Calculated properties

## SiGe3 channel with an a-Ca0.8Hf0.2O1.2 dielectric
r2SCAN with hybrid band edges results
remark: a learned potential made the glass; this method failed its lab check
CBO (Ca0.8Hf0.2O1.2 relative to SiGe3): 2.04 eV
VBO (hole barrier): 2.367 eV

## hexagonal Ta3AlC2(0001)/X1-La2SiO5(010)
r2SCAN+rVV10 with HSE06 band edges results
remark: this method failed a lab check: a barrier's change between two metals on one substrate
n-type barrier height: 2.11 eV
p-type barrier height: 4.13 eV

## VP4 on β-Ga2O3(100)
r2SCAN with HSE06 band edges results
remark: this method failed its lab check
n-type barrier height: 1.43 eV
p-type barrier height: 2.76 eV

## ML MoS2 supported on V(110)
r2SCAN+rVV10 with HSE06 band edges results
remark: the sheet didn't stay whole; this method failed a lab check: a barrier's change between two contacts, against spectra
n-type barrier height: 0.902 eV
p-type barrier height: 1.175 eV

## trigonal Ta2C(0001)/hexagonal BN(0001)
r2SCAN+rVV10 with HSE06 band edges results
remark: this method failed a lab check: a barrier's change between two metals on one substrate
n-type barrier height: 2.61 eV
p-type barrier height: 2.91 eV

## ML SnS2 supported on ZrSiS
r2SCAN+rVV10 with HSE06 band edges results
remark: this method failed a lab check: a barrier's change between two contacts, against spectra
n-type barrier height: 0.278 eV
p-type barrier height: 2.185 eV

## ML HfS2 supported on Ag(111)
r2SCAN+rVV10 with HSE06 band edges results
remark: this method failed a lab check: a barrier's change between two contacts, against spectra
n-type barrier height: 0.242 eV
p-type barrier height: 1.811 eV

## AlN(10-10)/LaZn interface
r2SCAN with HSE06 band edges results
remark: this method failed its lab check
n-type barrier height: 2.71 eV
p-type barrier height: 2.90 eV

## delafossite PtCoO2(0001)/perovskite GdGaO3(001)
r2SCAN+rVV10 with HSE06 band edges results
remark: this method failed a lab check: a barrier's change between two metals on one substrate; 4f levels left out
n-type barrier height: 3.37 eV
p-type barrier height: 2.45 eV

## SiGe(110)/Lu3Si5 interface
r2SCAN with HSE06 band edges results
n-type barrier height: 0.80 eV
p-type barrier height: 0.23 eV

## GaAs(110)/LaGe interface
r2SCAN with HSE06 band edges results
remark: this method failed its lab check
n-type barrier height: 0.56 eV
p-type barrier height: 0.67 eV

## tetragonal TiAl(110)/cubic Y3Al5O12(100)
r2SCAN+rVV10 with HSE06 band edges results
remark: this method failed a lab check: a barrier's change between two metals on one substrate
n-type barrier height: 1.26 eV
p-type barrier height: 4.98 eV